DFT results

Within PBEsol, Ag substituting for Pt (9-fold site) in HfPt2NiSi4 [Pm] (1 in 8) is found to have a density of states within about 0.4 eV of the Fermi energy of 0.364 states/eV per atom.

Rb₂NaTlF₆ [#225] was studied in DD-r2SCANH, where its theoretical largest energy gap near the Fermi level equals 8.986 eV and its theoretical HOMO-LUMO gap equals 8.986 eV.